DFT results

r²SCAN run on YAgSe2(011) surface [P2_12_12_1], Ag-terminated, with Se beneath, from the bulk band edges finished: ionization energy = 5.48 eV
HSE06 run on Ba2InAlSe5 [Cmc21], (130) surface, ending in 2 Se over 2 Se, from the bulk band edges finished: ionization energy = 5.91 eV
r²SCAN run on Ba3GeO5(100) surface [I4/mcm], Ba-terminated, with 2 O beneath finished: outer atoms move out from slab middle (Ba) = -0.18 Å
r²SCAN+rVV10 run on BiInS3(101) surface [P2_1/m], S-terminated, with S and In beneath finished: outer atoms move out from slab middle (S) = -0.04 Å